Computed values

crystal, case, method, remark, result
hydrogenated amorphous silicon carbon nitride (SiCN:H) with 39 at.% H (model composition Si36N22C28H54), "one CH4 molecule, at one cell's lowest site, centred 2.17 Å from the nearest atom of the undisturbed glass, closest contact H to H 2.11 Å, at rest", r2SCAN+rVV10, the glass is a bond-switching model, harmonic wavenumber ν̃ of the highest-frequency guest mode in a rigid glass matrix 3130 cm^-1; 2nd highest harmonic vibrational wavenumber of the guest in the rigid glass 3120 cm^-1; 3rd highest harmonic vibrational wavenumber of the guest in the rigid glass 3120 cm^-1; 4th highest harmonic eigenfrequency of the guest with the glass immobilised 3000 cm^-1; 5th highest harmonic eigenfrequency of the guest with the glass immobilised 1540 cm^-1; 6th highest harmonic eigenfrequency of the guest with the glass immobilised 1540 cm^-1
non-crystalline SiOCN with 11 atom % H (represented by Si40O40N18C10H14), "one He atom, at one cell's bottleneck, in a ring of 8 Si, 1 C, 2 N and 5 O atoms, centred 2.13 Å from the nearest atom of the undisturbed glass, closest contact He to H 2.19 Å, at the transition state", r2SCAN+rVV10, the glass is a bond-switching model, harmonic wavenumber ν̃ of the highest-frequency guest mode in a rigid glass matrix 230 cm^-1; 2nd highest harmonic vibrational wavenumber of the guest in the rigid glass 220 cm^-1
amorphous Si4O5N2, "one Kr atom, at one cell's bottleneck, in a ring of 8 Si, 4 N and 4 O atoms, centred 1.77 Å from the nearest atom of the undisturbed glass, closest contact Kr to O 2.53 Å, at the transition state", r2SCAN+rVV10, a learned potential made the glass, harmonic wavenumber ν̃ of the highest-frequency guest mode in a rigid glass matrix 220 cm^-1; 2nd highest harmonic vibrational wavenumber of the guest in the rigid glass 170 cm^-1
methylated silica glass (SiCOH) with three Si atoms for every two methyl groups (simulation cell Si27C18O45H54), "one CH4 molecule, at one cell's bottleneck, centred 1.98 Å from the nearest atom of the undisturbed glass, closest contact H to H 2.02 Å, at the transition state", r2SCAN+rVV10, "the glass is a bond-switching model; one of the path's saddles is unconfirmed, so the barrier may be too low", harmonic wavenumber ν̃ of the highest-frequency guest mode in a rigid glass matrix 3180 cm^-1; 2nd highest harmonic vibrational wavenumber of the guest in the rigid glass 3160 cm^-1; 3rd highest harmonic vibrational wavenumber of the guest in the rigid glass 3140 cm^-1; 4th highest harmonic eigenfrequency of the guest with the glass immobilised 3030 cm^-1; 5th highest harmonic eigenfrequency of the guest with the glass immobilised 1550 cm^-1; 6th highest harmonic eigenfrequency of the guest with the glass immobilised 1540 cm^-1
non-crystalline SiBCN with 8 atom % H (represented by Si28B24N54C8H10), "one CH4 molecule, at one cell's lowest site, centred 2.61 Å from the nearest atom of the undisturbed glass, closest contact H to H 2.04 Å, at rest", r2SCAN+rVV10, "the glass is a bond-switching model; bonds of the glass change; for the intact gas, which may also react with the glass; counted from a lower form of the glass", 13th highest harmonic eigenfrequency of the guest with the glass immobilised 200 cm^-1; 14th highest harmonic eigenfrequency of the guest with the glass immobilised 190 cm^-1; 15th highest harmonic eigenfrequency of the guest with the glass immobilised 130 cm^-1
hydrogenated amorphous silicon carbide (SiC:H) with 42% H (modelled as Si40C44H60), "one CH4 molecule, at one cell's bottleneck, in a ring of 10 Si and 10 C atoms, centred 1.29 Å from the nearest atom of the undisturbed glass, closest contact H to H 1.69 Å, at the transition state", r2SCAN+rVV10, the glass is a bond-switching model, 13th highest harmonic eigenfrequency of the guest with the glass immobilised 370 cm^-1; 14th highest harmonic eigenfrequency of the guest with the glass immobilised 290 cm^-1
Si22C22O33H66 supercell representing low-k OSG (SiCOH) with one terminal methyl per Si, "one CH4 molecule, at one cell's bottleneck, centred 1.88 Å from the nearest atom of the undisturbed glass, closest contact H to H 2.06 Å, at the transition state", r2SCAN+rVV10, "the glass is a bond-switching model; what the saddle joins is unconfirmed; the top is approximate, as no saddle converged", 7th highest harmonic eigenfrequency of the guest with the glass immobilised 1330 cm^-1; 8th highest harmonic eigenfrequency of the guest with the glass immobilised 1320 cm^-1; 9th highest harmonic eigenfrequency of the guest with the glass immobilised 1310 cm^-1; 10th highest harmonic eigenfrequency of the guest with the glass immobilised 300 cm^-1; 11th highest harmonic eigenfrequency of the guest with the glass immobilised 240 cm^-1; 12th highest harmonic eigenfrequency of the guest with the glass immobilised 220 cm^-1
SiO2 in non-crystalline form, "one HCl molecule, at one cell's bottleneck, in a ring of 9 Si and 9 O atoms, centred 2.51 Å from the nearest atom of the undisturbed glass, closest contact H to O 1.70 Å, at the transition state", r2SCAN+rVV10, a learned potential made the glass, harmonic wavenumber ν̃ of the highest-frequency guest mode in a rigid glass matrix 2700 cm^-1; 2nd highest harmonic vibrational wavenumber of the guest in the rigid glass 530 cm^-1; 3rd highest harmonic vibrational wavenumber of the guest in the rigid glass 360 cm^-1; 4th highest harmonic eigenfrequency of the guest with the glass immobilised 210 cm^-1; 5th highest harmonic eigenfrequency of the guest with the glass immobilised 80 cm^-1
"P-doped silica glass (PSG, atomic P/Si = 1/8, Si32P4O74 supercell)", "one CH4 molecule, at one cell's bottleneck, in a ring of 7 Si, 2 P and 9 O atoms, centred 1.8 Å from the nearest atom of the undisturbed glass, closest contact H to O 2.02 Å, at the transition state", r2SCAN+rVV10, the glass is a bond-switching model, 7th highest harmonic eigenfrequency of the guest with the glass immobilised 1370 cm^-1; 8th highest harmonic eigenfrequency of the guest with the glass immobilised 1370 cm^-1; 9th highest harmonic eigenfrequency of the guest with the glass immobilised 1330 cm^-1; 10th highest harmonic eigenfrequency of the guest with the glass immobilised 550 cm^-1; 11th highest harmonic eigenfrequency of the guest with the glass immobilised 440 cm^-1; 12th highest harmonic eigenfrequency of the guest with the glass immobilised 400 cm^-1
H12Si108 model of a-Si:H with 10% H, "one Ne atom, at one cell's lowest site, centred 2.9 Å from the nearest atom of the undisturbed glass, closest contact Ne to Si 2.96 Å, at rest", r2SCAN+rVV10, a learned potential made the glass, harmonic wavenumber ν̃ of the highest-frequency guest mode in a rigid glass matrix 180 cm^-1; 2nd highest harmonic vibrational wavenumber of the guest in the rigid glass 100 cm^-1; 3rd highest harmonic vibrational wavenumber of the guest in the rigid glass 60 cm^-1
fluorinated silicate glass (SiOF) containing 7 at.% F (Si36F8O68 cell), "one H2O molecule, at one cell's bottleneck, in a ring of 8 Si and 8 O atoms, centred 2.32 Å from the nearest atom of the undisturbed glass, closest contact H to O 1.85 Å, at the transition state", r2SCAN+rVV10, the glass is a bond-switching model, harmonic wavenumber ν̃ of the highest-frequency guest mode in a rigid glass matrix 3860 cm^-1; 2nd highest harmonic vibrational wavenumber of the guest in the rigid glass 3740 cm^-1; 3rd highest harmonic vibrational wavenumber of the guest in the rigid glass 1600 cm^-1; 4th highest harmonic eigenfrequency of the guest with the glass immobilised 510 cm^-1; 5th highest harmonic eigenfrequency of the guest with the glass immobilised 320 cm^-1; 6th highest harmonic eigenfrequency of the guest with the glass immobilised 270 cm^-1
AlN in non-crystalline form, "one Ar atom, at one cell's bottleneck, in a ring of 5 Al and 5 N atoms, centred 1.68 Å from the nearest atom of the undisturbed glass, closest contact Ar to N 2.36 Å, at the transition state", r2SCAN+rVV10, a learned potential made the glass; bonds of the glass change; a lower path may be missing, harmonic wavenumber ν̃ of the highest-frequency guest mode in a rigid glass matrix 370 cm^-1; 2nd highest harmonic vibrational wavenumber of the guest in the rigid glass 280 cm^-1